DFT results

| crystal | symmetry | expt. | functional | result |
|---|---|---|---|---|
| YB6 | Pm-3m | density 3.723 g/cm³ (X-ray density) | r2SCAN | density ρ 3.73 g cm⁻³; formation energy ΔEcp relative to the most competing phases 13 meV per atom; cohesive energy of the solid 6.36 eV per atom; DOS(EF) 0.11 per eV per atom |
| tetragonal AgMg2AlSe4 | I-42m | - | r2SCAN | density ρ 4.07 g cm⁻³; formation energy ΔEcp relative to the most competing phases -1 meV per atom; cohesive energy of the solid 3.61 eV per atom |
| monoclinic KZrS2F | P21/m | - | r2SCAN+rVV10 | density ρ 3.12 g cm⁻³; formation energy ΔEcp relative to the most competing phases -9 meV per atom; cohesive energy of the solid 5.18 eV per atom |
| Ti2NbSi | P42/n | - | PBEsol | density ρ 5.60 g cm⁻³; formation energy ΔEcp relative to the most competing phases 38 meV per atom; DOS(EF) 0.94 per eV per atom |
| tetragonal Sr2Fe4GeP3 | P4mm | - | r2SCAN | density ρ 5.15 g cm⁻³; formation energy ΔEcp relative to the most competing phases 60 meV per atom; cohesive energy of the solid 4.25 eV per atom; DOS(EF) 0.66 per eV per atom |
| monoclinic NaAgS5 | P2/c | - | r2SCAN | density ρ 2.85 g cm⁻³; formation energy ΔEcp relative to the most competing phases 44 meV per atom; cohesive energy of the solid 2.97 eV per atom |
| cementite-type Co3C | - | density 8.4 g/cm³ | r2SCAN | density ρ 8.69 g cm⁻³; formation energy ΔEcp relative to the most competing phases 234 meV per atom; cohesive energy of the solid 5.21 eV per atom; DOS(EF) 0.82 per eV per atom |
| Pb2MoO5 | C2/m | density 7.1 g/cm³ (single crystal) | r2SCAN | density ρ 7.01 g cm⁻³; formation energy ΔEcp relative to the most competing phases -4 meV per atom; cohesive energy of the solid 4.98 eV per atom |
| orthorhombic HfFeAl | Amm2 | - | r2SCAN | density ρ 9.24 g cm⁻³; formation energy ΔEcp relative to the most competing phases 9 meV per atom; cohesive energy of the solid 5.26 eV per atom; DOS(EF) 0.56 per eV per atom |
| Zr4Co2In4Pb | P2/m | - | r2SCAN | density ρ 8.41 g cm⁻³; formation energy ΔEcp relative to the most competing phases 11 meV per atom; cohesive energy of the solid 4.42 eV per atom; DOS(EF) 0.32 per eV per atom |
| orthorhombic MnFe2B4 | Immm | - | PBEsol | density ρ 6.63 g cm⁻³; formation energy ΔEcp relative to the most competing phases 45 meV per atom; DOS(EF) 0.46 per eV per atom |
| ScAuGe | P63mc | - | r2SCAN | density ρ 9.33 g cm⁻³; formation energy ΔEcp relative to the most competing phases -51 meV per atom; cohesive energy of the solid 4.56 eV per atom; DOS(EF) 0.14 per eV per atom |
| cubic ZnCr2Se4 | Fd-3m | density 5.55 g/cm³ (spinel, X-ray) | r2SCAN | density ρ 5.51 g cm⁻³; formation energy ΔEcp relative to the most competing phases -30 meV per atom; cohesive energy of the solid 3.52 eV per atom |
| FeIr4Al5 | P4/mmm | - | r2SCAN | density ρ 12.26 g cm⁻³; formation energy ΔEcp relative to the most competing phases 21 meV per atom; cohesive energy of the solid 6.00 eV per atom; DOS(EF) 0.15 per eV per atom |
| Cr5BeB4 | P4/m | - | r2SCAN | density ρ 6.12 g cm⁻³; formation energy ΔEcp relative to the most competing phases 16 meV per atom; cohesive energy of the solid 4.96 eV per atom; DOS(EF) 0.26 per eV per atom |
| orthorhombic YAlS3 | Ama2 | - | r2SCAN+rVV10 | density ρ 2.78 g cm⁻³; formation energy ΔEcp relative to the most competing phases 65 meV per atom; cohesive energy of the solid 5.26 eV per atom |
| tetragonal W3P | I-42m | - | r2SCAN | density ρ 16.63 g cm⁻³; formation energy ΔEcp relative to the most competing phases 104 meV per atom; cohesive energy of the solid 6.93 eV per atom; DOS(EF) 0.57 per eV per atom |
| monoclinic VTcOF5·4H2O | P21 | - | r2SCAN+U+rVV10 | density ρ 3.15 g cm⁻³; formation energy ΔEcp relative to the most competing phases 22 meV per atom |
| tetragonal LaCoSb2 | P4/nmm | - | r2SCAN | density ρ 7.39 g cm⁻³; formation energy ΔEcp relative to the most competing phases 85 meV per atom; cohesive energy of the solid 4.17 eV per atom; DOS(EF) 0.42 per eV per atom |
| SrZn2O3 | Immm | - | r2SCAN | density ρ 5.99 g cm⁻³; formation energy ΔEcp relative to the most competing phases 33 meV per atom; cohesive energy of the solid 4.27 eV per atom |
| orthorhombic Y3Ru | Pnma | - | r2SCAN | density ρ 5.68 g cm⁻³; formation energy ΔEcp relative to the most competing phases -11 meV per atom; cohesive energy of the solid 4.96 eV per atom; DOS(EF) 0.66 per eV per atom |
| monoclinic Cs2TeS4 | C2/m | - | r2SCAN+rVV10 | density ρ 3.86 g cm⁻³; formation energy ΔEcp relative to the most competing phases 3 meV per atom; cohesive energy of the solid 3.13 eV per atom |
| triclinic LuWO4 | P-1 | - | r2SCAN+U | density ρ 9.46 g cm⁻³; formation energy ΔEcp relative to the most competing phases 103 meV per atom |
| monoclinic MnFe3Ga | P21/m | - | r2SCAN | density ρ 7.69 g cm⁻³; formation energy ΔEcp relative to the most competing phases 82 meV per atom; cohesive energy of the solid 4.05 eV per atom; DOS(EF) 0.53 per eV per atom |